Q: What does HSE give for orthorhombic K4(CN)2S [Pbam, No. 55]?
A: The calculated band gap Eg is 3.65 eV.

Q: What does HSE give for monoclinic LuIrO4 [P21/c, No. 14]?
A: The calculated band gap Eg is 1.36 eV.

Task: estimate the evGW0 result for As2O3 [P321].
Answer: calculated band gap Eg 5.31 eV
When As2O3 (phase not stated) is measured, the band gap is 4.0 eV.

Task: estimate the G0W0 with spin-orbit coupling result for orthorhombic LaIrS3 [Pnma, No. 62].
Answer: calculated band gap Eg 1.52 eV

Q: What does HSE give for orthorhombic barium cuprate (BaCuO2) [Cmcm, No. 63]?
A: The calculated band gap Eg is 3.03 eV.

Q: What does HSE give for FeAlO3 [R3c]?
A: The calculated band gap Eg is 3.85 eV.

Q: What does r²SCAN give for cubic TcTe3O8 [Ia-3, No. 206]?
A: The calculated band gap Eg is 1.82 eV.

Task: estimate the r²SCAN result for tetragonal Hf3BN5 [P4/ncc, No. 130].
Answer: calculated band gap Eg 1.55 eV

Task: estimate the HSE result for orthorhombic CuAl2PN4 [Pnma, No. 62].
Answer: calculated band gap Eg 3.65 eV

Task: estimate the r²SCAN result for orthorhombic Ta3Ni2Ga [Cmcm, No. 63].
Answer: calculated band gap Eg 0.00 eV

Task: estimate the r²SCAN result for monoclinic CoVWN4 [P2/m, No. 10].
Answer: calculated band gap Eg 0.00 eV

Q: What does r2SCAN+rVV10 give for hexagonal Zn2InCrS5 [P63/mmc, No. 194]?
A: The calculated band gap Eg is 0.00 eV.

Q: What does r²SCAN give for tetragonal MgAl3GeN5 [P-421m, No. 113]?
A: The calculated band gap Eg is 3.99 eV.

Task: estimate the HSE result for monoclinic Mo5O14Cl2 [Cm, No. 8].
Answer: calculated band gap Eg 2.79 eV

Task: estimate the r2SCAN+rVV10 result for rhombohedral Hg3Cd2Te5 [R3m, No. 160].
Answer: calculated band gap Eg 0.00 eV

Q: What does r²SCAN give for CaCO3 [R3m]?
A: The calculated band gap Eg is 4.89 eV.